| crystal | space group | case | functional | g(E_F), electronic density of states per atom at the Fermi level [states/(eV atom)] |
|---|---|---|---|---|
| Ir (iridium) | Fm3̄m | free-standing (100) nanofilm (thickness 3.08 nm), 16 monolayers | RPBE on rescaled r2SCAN geometries | 1.00 |